DFT results

hexagonal NiGaO3 [P63/mmc], cell parameters taken from MnGaO3 by PBEsol -> reflectivity at 589 nm 32.49 %, refractive index at a wavelength of 589 nm 2.917, k at 589 nm 1.393, refractive index at a wavelength of 193 nm 1.218, k at 193 nm 0.498
CuAlSnSe4 [Imma] by r2SCAN -> reflectivity at 589 nm 29.02 %, refractive index at a wavelength of 589 nm 3.233, k at 589 nm 0.548, refractive index at a wavelength of 193 nm 1.971, k at 193 nm 2.341
orthorhombic silver aluminium selenide (AgAlSe2) [Amm2] by r²SCAN+D4 -> reflectivity at 589 nm 22.06 %, refractive index at a wavelength of 589 nm 2.746, k at 589 nm 0.246, refractive index at a wavelength of 193 nm 2.216, k at 193 nm 1.916; vs observed: AgAlSe2 (chalcopyrite, I-42d): refractive index = 2.47
monoclinic Ga6As3P2Sb [Cm], uniaxial strain ε = +2% along [001] by PBEsol -> reflectivity at 589 nm 43.90 %, refractive index at a wavelength of 589 nm 4.364, k at 589 nm 1.530, refractive index at a wavelength of 193 nm 1.008, k at 193 nm 2.488
tetragonal MgWCo4Ga2 [P4/mmm] by PBEsol -> reflectivity at 589 nm 47.68 %, refractive index at a wavelength of 193 nm 1.957, k at 193 nm 2.224
AuCu3 [P4/nmm] by TM -> reflectivity at 589 nm 69.36 %, refractive index at a wavelength of 589 nm 1.295, k at 589 nm 3.411, refractive index at a wavelength of 193 nm 1.284, k at 193 nm 1.503
rhombohedral Hf2ZrN2 [R3m], at 10 GPa by r2SCAN -> reflectivity at 589 nm 50.12 %, refractive index at a wavelength of 589 nm 2.782, k at 589 nm 2.829, refractive index at a wavelength of 193 nm 2.474, k at 193 nm 1.579
trigonal VTi2Si3C6 [P3m1], uniaxial strain ε = -2% along [11-20] by r2SCAN -> reflectivity at 589 nm 35.92 %, refractive index at a wavelength of 589 nm 3.799, k at 589 nm 0.826, refractive index at a wavelength of 193 nm 1.853, k at 193 nm 1.738
tetragonal Sc4FePd [P4/mmm] by r2SCAN -> reflectivity at 589 nm 51.04 %, refractive index at a wavelength of 589 nm 2.236, k at 589 nm 2.792, refractive index at a wavelength of 193 nm 1.077, k at 193 nm 2.033
orthorhombic Pt5Au [Cmmm] by LDA -> reflectivity at 589 nm 75.39 %, refractive index at a wavelength of 589 nm 1.939, k at 589 nm 4.783, refractive index at a wavelength of 193 nm 1.783, k at 193 nm 1.280
tetragonal Cu2MnGeS4 [I-42m], +2% (001) biaxial strain, out-of-plane dimension fixed by PBEsol -> reflectivity at 589 nm 33.51 %, refractive index at a wavelength of 589 nm 3.349, k at 589 nm 1.110, refractive index at a wavelength of 193 nm 2.047, k at 193 nm 1.504
orthorhombic ScNiAl2 [Cmcm], ε = +3.6% along [100], all other strain components zero by r2SCAN -> reflectivity at 589 nm 54.39 %, refractive index at a wavelength of 589 nm 2.947, k at 589 nm 3.204, refractive index at a wavelength of 193 nm 1.207, k at 193 nm 2.440